Simulation summary

a Si vacancy near the interface of SiO2 on the polar faces of 4H-SiC, 6.4 Å into the 4H-SiC from interface 2, the C face, (000-1), of 4H-SiC against SiO2, at a site bonded to 4 C / HSE06 hybrid DFT (remark: one site in one model; a metastable level; the defect moves or rebonds away from this site; a broken-symmetry spin state; this method missed its lab check) / fixed-geometry +1 → 0 level above the valence-band edge of 4H-SiC 2.63 eV / E_rel (q: +1 → 0, after the vertical transition) 0.53 eV / fixed-geometry 0 → +1 level above the valence-band edge of 4H-SiC 1.60 eV / E_rel (q: 0 → +1, after the vertical transition) 0.51 eV / ΔQ = (Σ mi ΔR_i²)^½ between charge states +1 and 0 2.1 amu^½ Å